Q: What does harmonic transition-state theory on rev-vdW-DF2 give for the elementary step RuH₂(PF₃)₄(ads) + H(ads) → RuH(PF₃)₄(ads) + H₂(ads) on Al-terminated RuAl(100) at a precoverage of 13.6 H nm⁻² (simulation cell of 1.61 nm² in the surface plane) (remark: this method missed its lab check on clean surfaces' barriers; an adsorbed state may be short-lived; it may split as it lands; may be too fast, as any rise to the separated fragments isn't counted)?
A: The log10 of the forward rate constant in s⁻¹ (200 °C, per site at unit coverages) is 10.6, the log10 of the forward rate constant in s⁻¹ (300 °C, per site at unit coverages) is 11.0 and the log10 of the forward rate constant in s⁻¹ (400 °C, per site at unit coverages) is 11.3.

Q: What does harmonic transition-state theory on rev-vdW-DF2 give for the reaction Ru(PhEt)(chd)* + O* → Ru(PhEt)* + cyclo[CH(O)CH2CH2CHCHCH]* on Ru(10-11) (PhEt: ethylbenzene, chd: 1,3-cyclohexadiene) (remark: this method missed its lab check on barriers; an adsorbed state has a lower form, perhaps behind a barrier; a lower path, on which other bonds change too, may exist; the path's real top is probably higher; only an estimate, as no saddle converged)?
A: The log10 of the forward rate constant in s⁻¹ (200 °C, per site at unit coverages) is -35.2, the log10 of the forward rate constant in s⁻¹ (300 °C, per site at unit coverages) is -26.7 and the log10 of the forward rate constant in s⁻¹ (400 °C, per site at unit coverages) is -20.7.

Task: estimate the harmonic transition-state theory on RPBE//rev-vdW-DF2 result for Si₃H₈* dissociation into SiH₃SiHSiH₃* and H* on Si-terminated CoSi₂(111) with 9.0 preadsorbed Cl atoms per nm² (simulation cell of 1.12 nm² in the surface plane) (remark: the surface itself rearranges; the layer rearranges into a higher form than its reference, and a lower one may exist; may include a further rebuilding of the surface; the reactant is unbound in this method, so this means little).
Answer: log10 of the forward rate constant in s⁻¹ (200 °C) -25.5, log10 of the forward rate constant in s⁻¹ (300 °C) -19.1 and log10 of the forward rate constant in s⁻¹ (400 °C) -14.6

Task: estimate the harmonic transition-state theory on optB88-vdW//rev-vdW-DF2 result for I elimination from adsorbed cyclo[C(CH₂CH₃)(SiI)CHCHCHCH] to cyclo[C(CH₂CH₃)(Si)CHCHCHCH]* and I* on the NiSi(010) surface terminated by both Ni and Si (axes b < a < c) (remark: the same calculation in rev-vdW-DF2 missed its lab check on barriers; the saddle has no imaginary mode on a rigid slab).
Answer: log10 of the forward rate constant in s⁻¹ (200 °C) 12.1, log10 of the forward rate constant in s⁻¹ (300 °C) 12.1, log10 of the forward rate constant in s⁻¹ (400 °C) 12.1 and log10 of the backward rate constant in s⁻¹ (300 °C, per site at unit coverages) 11.6

Q: What does harmonic transition-state theory on optB88-vdW//rev-vdW-DF2 give for AlCl₄* dissociating to AlCl₃* + Cl* on Al/Cu-terminated η2-CuAl(001) (b < c < a) (remark: the same calculation in rev-vdW-DF2 missed its lab check on barriers)?
A: The log10 of the forward rate constant in s⁻¹ (200 °C) is 12.5, the log10 of the forward rate constant in s⁻¹ (300 °C) is 12.5, the log10 of the forward rate constant in s⁻¹ (400 °C) is 12.6 and the log10 of the backward rate constant in s⁻¹ (300 °C, per site at unit coverages) is 8.9.

Task: estimate the harmonic transition-state theory on optB88-vdW//rev-vdW-DF2 result for the reaction Rh(EtCp)(chd)* + O* → Rh(cyclo[C(CHCH3)CHCHCHCH])(chd)* + OH* on Rh(211) precovered with 7.9 O per nm² (1.78 nm² cell, chd: 1,3-cyclohexadiene) (remark: the same calculation in rev-vdW-DF2 missed its lab check on clean surfaces' barriers; the layer rearranges into a higher form than its reference, and a lower one may exist; an adsorbate's ring lies on the surface, and has nearly left its metal; may be too fast, as any rise to the separated fragments isn't counted).
Answer: log10 of the forward rate constant in s⁻¹ (200 °C, per site at unit coverages) 2.1, log10 of the forward rate constant in s⁻¹ (300 °C, per site at unit coverages) 4.1 and log10 of the forward rate constant in s⁻¹ (400 °C, per site at unit coverages) 5.5

Task: estimate the harmonic transition-state theory on RPBE//rev-vdW-DF2 result for the reaction MoO2F2* → MoO2F* + F* on Mo(110) precovered with 14.3 Zn per nm² (1.12 nm² cell) (remark: may be too fast, as any rise to the separated fragments isn't counted).
Answer: log10 of the forward rate constant in s⁻¹ (200 °C) 8.4, log10 of the forward rate constant in s⁻¹ (300 °C) 9.3, log10 of the forward rate constant in s⁻¹ (400 °C) 10.0 and log10 of the reaction probability per collision from the gas (300 °C) -8.8

Task: estimate the harmonic transition-state theory on rev-vdW-DF2 result for the reaction IrCl3* → IrCl2* + Cl* on Ir(111) precovered with 4.8 C2H5 per nm² (1.03 nm² cell) (remark: this method missed its lab check on clean surfaces' barriers; the layer rearranges into a higher form than its reference, and a lower one may exist; may be too fast, as any rise to the separated fragments isn't counted).
Answer: log10 of the forward rate constant in s⁻¹ (200 °C) 9.1, log10 of the forward rate constant in s⁻¹ (300 °C) 9.8, log10 of the forward rate constant in s⁻¹ (400 °C) 10.2 and log10 of the reaction probability per collision from the gas (300 °C, if the layer doesn't block it) 0.0

Task: estimate the harmonic transition-state theory on optB88-vdW//rev-vdW-DF2 result for the reaction SiBr2I* → SiBr2* + I* on Si/Ti-terminated C54-TiSi2(131) (axes a < b < c) (remark: the same calculation in rev-vdW-DF2 missed its lab check on barriers; a reactant or product has no intact minimum).
Answer: log10 of the forward rate constant in s⁻¹ (200 °C) 12.3, log10 of the forward rate constant in s⁻¹ (300 °C) 12.3 and log10 of the forward rate constant in s⁻¹ (400 °C) 12.3

Q: What does harmonic transition-state theory on optB88-vdW//rev-vdW-DF2 give for the decomposition of adsorbed NbCl₅ to adsorbed NbCl₄ and adsorbed Cl on silicon-terminated NbSi₂(10-12) with 13.7 preadsorbed silicon atoms per square nanometer (simulation cell of 1.53 nm² in the surface plane) (remark: the same calculation in rev-vdW-DF2 missed its lab check on clean surfaces' barriers; a ligand has nearly left the adsorbed molecule; the layer has a lower arrangement that the search missed; the surface itself rearranges; may be too fast, as any rise to the separated fragments isn't counted)?
A: The log10 of the forward rate constant in s⁻¹ (200 °C) is 11.9, the log10 of the forward rate constant in s⁻¹ (300 °C) is 12.0 and the log10 of the forward rate constant in s⁻¹ (400 °C) is 12.1.

Task: estimate the harmonic transition-state theory on optB88-vdW//rev-vdW-DF2 result for CH₃C(CH)N(ads) → CH₂C(CH)N(ads) + H(ads) on Al/Cu-terminated θ-CuAl₂(101) (remark: the same calculation in rev-vdW-DF2 missed its lab check on barriers; the surface itself rearranges).
Answer: log10 of the forward rate constant in s⁻¹ (200 °C) 0.0, log10 of the forward rate constant in s⁻¹ (300 °C) 2.2, log10 of the forward rate constant in s⁻¹ (400 °C) 3.7 and log10 of the backward rate constant in s⁻¹ (300 °C, per site at unit coverages) 5.1

Q: What does harmonic transition-state theory on optB88-vdW//rev-vdW-DF2 give for the reaction SiBr4* → SiBr3* + Br* on Si-terminated Mo5Si3(110) (remark: the same calculation in rev-vdW-DF2 missed its lab check on barriers)?
A: The log10 of the forward rate constant in s⁻¹ (200 °C) is 10.2, the log10 of the forward rate constant in s⁻¹ (300 °C) is 10.7, the log10 of the forward rate constant in s⁻¹ (400 °C) is 11.0, the log10 of the backward rate constant in s⁻¹ (300 °C, per site at unit coverages) is -5.4 and the log10 of the reaction probability per collision from the gas (300 °C) is -0.9.